| compound | symmetry | case | functional | remark | result |
|---|---|---|---|---|---|
| CaSc2TiO6 | #146 | point defect Ti_{Sc}, 3a site (0, 0, 0.22), most favorable growth conditions for the defect | r2SCAN with HSE06 band edges | further charges may be stable | formation energy with Fermi level at valence band top (charge +1) -4.25 eV; formation energy with Fermi level at valence band top (charge 0) -0.04 eV |
| ordered In0.2Al0.8Sb (010) | #44 | top layer InSb, then AlSb, from the bulk band edges | hybrid DFT (HSE06) | - | ionization potential 4.94 eV |
| ZnIrF6 | R-3 | (0001) surface, ending in Zn over 3 F, from the bulk band edges | hybrid DFT (HSE06) | - | electron affinity 7.73 eV |
| LaMg2Ni9 (01-12) | #166 | top layer 3 Ni, then Mg | DFT (r2SCAN) | - | surface energy 1.85 J/m² |
| TiNiSi-type MnCoSi | - | dilute solid solution of antimony | DFT (r2SCAN) | it replaces Si; with a chemical potential of -0.52 eV for the replaced atom | heat of solution from its element 1.56 eV |
| Cu3SbSe4 | I-42m | (110) surface, ending in half a plane of Se over 2 Cu and, on the other side, ending in half a plane of Se over CuSbSe2 | DFT (r2SCAN) | - | mean surface energy 0.36 J/m²; mean tensile surface stress averaged over directions 0.4 N/m |
| CoSb2O4 | P42/m | (210) surface, ending in half a plane of Co over SbO2, from the bulk band edges | r2SCAN+U | - | ionization potential 5.62 eV |
| Ho5Sb3 (0001) | #193 | top layer 2 Ho, then Ho3Sb3 and, on the other side, top layer Ho3Sb3, then 2 Ho | r2SCAN+rVV10 | - | mean surface energy 1.16 J/m²; mean tensile surface stress averaged over directions 1.1 N/m |
| Cs3MnF7 (100) | #127 | top layer Cs, then F, from the bulk band edges | hybrid DFT (HSE06) | - | ionization potential 7.08 eV |
| Cu2CdSiSe3S | Pmn21 | random alloy | hybrid DFT (HSE06) | - | computed band gap with spin-orbit coupling 1.74 eV; computed gap bowing 0.02 eV |
| Bi8Se7 | #164 | - | r2SCAN+rVV10 | - | computed band gap with spin-orbit coupling 0.00 eV |
| CaF2 | Fm-3m | Na on Ca's site next to Y on Ca's site | hybrid DFT (HSE06) | the host may rearrange around Na_Ca–Y_Ca(-2); the host may rearrange around Y_Ca(-1) | binding energy (positive if they attract) (Na_Ca(-1) + Y_Ca(-1) → Na_Ca–Y_Ca(-2)) -0.30 eV |
| Pt3In0.25Zr0.75 | #221 | random substitutional alloy | DFT (r2SCAN) | - | mixing energy -30.8 meV/atom; interaction parameter -0.657 eV per shared site; density 17.45 g/cm³; volume above Vegard's law 0.0 % |
| Ba2OTe (001) | #129 | top layer Ba, then Te, from the bulk band edges | r2SCAN+rVV10 | - | ionization potential 4.16 eV |
| ZrFe0.25Co0.75Si | #62 | random substitutional alloy | DFT (r2SCAN) | - | mean sizes of spin moments in atomic spheres (Co) 0.71 μB; mean sizes of spin moments in atomic spheres (Fe) 1.90 μB |
| C16H12CdN10S2 | P-1 | (010) surface, ending in H over H and C, from the bulk band edges | r2SCAN+rVV10 | - | ionization potential 5.44 eV |